When orthorhombic Mn2Rh in Cmcm, #63 is calculated with r²SCAN+rVV10, the average volume per atom is 13.7 Å³ per atom.
We ran r2SCAN on trigonal TiCr3Ge2C2 in P3m1, #156 and found that its G is 93 GPa and its Young modulus is 215 GPa.
We ran r²SCAN+rVV10 on cubic HgCd7Te8 in F-43m, #216 and found that its enthalpy of formation is -0.47 eV per atom.
When monoclinic K2Cd3GeP4 in Cm, #8 is calculated with r2SCAN, the G is 21 GPa and the Young modulus is 53 GPa.